Calculated properties

[PBE] (11-20)-oriented hcp Al surface, 5.7 Å slab: N(E) within ~0.2 eV of EF = 0.478 states/eV per atom
[LDA] (100)-oriented CoCuAl2 surface (space group Pmn21, orthorhombic), 8.3 Å slab: N(E) within ~0.2 eV of EF = 0.402 states/eV per atom
[r2SCAN] rock-salt InN (space group Fm-3m), (001) surface, 4.7 Å film: N(E) within ~0.2 eV of EF = 0.118 states/eV per atom
[PBE] (11-20)-oriented VNbN2 surface (space group P3m1, trigonal), 6.2 Å slab (remark: doubtful): N(E) within ~0.2 eV of EF = 0.393 states/eV per atom
[PBE] (100)-oriented LiCu2P2 surface (space group I4/mmm, tetragonal), 7.8 Å slab: N(E) within ~0.2 eV of EF = 0.352 states/eV per atom
[PBE] (110)-oriented B2 CoFe surface (space group Pm-3m, cubic), 6.0 Å slab: N(E) within ~0.2 eV of EF = 0.763 states/eV per atom, spin polarization around the Fermi energy = -47.30 %, largest on-site spin moment = 2.898 Bohr magnetons
[PBE] W (space group Im-3m), (111) surface, 4.6 Å film (remark: doubtful): N(E) within ~0.2 eV of EF = 0.615 states/eV per atom
[PBE] (001)-oriented rock salt LaSe surface (space group Fm-3m, cubic), 15.3 Å slab: N(E) within ~0.2 eV of EF = 0.544 states/eV per atom
[r2SCAN] orthorhombic OsB2 (space group Pmmn), (100) surface, 4.3 Å film: N(E) within ~0.2 eV of EF = 0.380 states/eV per atom
[PBE] (110)-oriented rock salt LuS surface, 7.5 Å slab (remark: doubtful): N(E) within ~0.2 eV of EF = 0.451 states/eV per atom
[LDA] (010)-oriented MoPt2-type VPt2 surface, 5.7 Å slab: N(E) within ~0.2 eV of EF = 1.552 states/eV per atom
[PBE] (10-10)-oriented RuNi surface (space group R-3m, rhombohedral), 3.7 Å slab: N(E) within ~0.2 eV of EF = 2.015 states/eV per atom
[MS2] Ni2PAs (space group P-6m2): N(E) within ~0.2 eV of EF = 0.396 states/eV per atom, average Fermi velocity = 6.244 10⁵ m/s
[r2SCAN] (001)-oriented CrB-type WB surface, 10.9 Å slab: N(E) within ~0.2 eV of EF = 0.560 states/eV per atom
[PBE] (100)-oriented D023 ZrAl3 surface, 8.0 Å slab: N(E) within ~0.2 eV of EF = 0.532 states/eV per atom
[RPBE] KPtS6I (space group P312) (remark: doubtful: the average over energy may be far from the value at the Fermi level itself, and can even change the other way): N(E) within ~0.2 eV of EF = 1.333 states/eV per atom
[PBE] (11-20)-oriented Li3InGa surface (space group R3m, rhombohedral), 4.5 Å slab: N(E) within ~0.2 eV of EF = 0.328 states/eV per atom
[WC] In2NP (space group P3m1, trigonal): N(E) within ~0.2 eV of EF = 0.123 states/eV per atom
[PBE] C40 TaSi2 (space group P6422, hexagonal): N(E) within ~0.2 eV of EF = 0.342 states/eV per atom
[PBEsol] (100)-oriented Zr2SiGe surface (space group Pmn21, orthorhombic), 7.6 Å slab: N(E) within ~0.2 eV of EF = 0.495 states/eV per atom
[LDA] CaAu2Cd, film, in (110) orientation,, ~7 Å thick, outermost Ca replaced by In (remark: doubtful): N(E) within ~0.2 eV of EF = 0.304 states/eV per atom
[PBE] B33 ZrNi (space group Cmcm, orthorhombic): N(E) within ~0.2 eV of EF = 0.731 states/eV per atom, average Fermi velocity = 3.111 10⁵ m/s
[r2SCAN] Pb3Si2C3 (space group P3m1, trigonal): N(E) within ~0.2 eV of EF = 0.179 states/eV per atom
[PBE] TiCoNiAl (space group P4mm, tetragonal): N(E) within ~0.2 eV of EF = 0.799 states/eV per atom, average Fermi velocity = 2.666 10⁵ m/s, spin polarization around the Fermi energy = 8.30 %, largest on-site spin moment = 0.714 Bohr magnetons
[PBE] (110)-oriented CoTi surface (space group Pm-3m, cubic), 4.2 Å slab (remark: doubtful): N(E) within ~0.2 eV of EF = 0.878 states/eV per atom
[LDA] (111)-oriented HgAg3 surface (space group Pm-3m, cubic), 7.1 Å slab: N(E) within ~0.2 eV of EF = 0.275 states/eV per atom
[PBEsol] (11-20)-oriented La2CCl surface (space group R-3m, rhombohedral), 3.8 Å slab: N(E) within ~0.2 eV of EF = 0.952 states/eV per atom
[PBE] TiS2 (space group P-3m1, trigonal), 2D sheet, layer count 5: N(E) within ~0.2 eV of EF = 0.169 states/eV per atom
[PBE] fcc Ir (space group Fm-3m), (001) surface, 21.1 Å film: N(E) within ~0.2 eV of EF = 0.974 states/eV per atom
[r2SCAN] (100)-oriented VOTe surface (space group Cmmm, orthorhombic), 12.8 Å slab: N(E) within ~0.2 eV of EF = 0.514 states/eV per atom, spin polarization around the Fermi energy = 67.97 %, largest on-site spin moment = 1.643 Bohr magnetons
[r2SCAN] (0001)-oriented WPb2 surface (space group P6222, hexagonal), 12.7 Å slab: N(E) within ~0.2 eV of EF = 0.665 states/eV per atom
[PBE] Ge2Sn (space group P-3m1, trigonal): N(E) within ~0.2 eV of EF = 0.098 states/eV per atom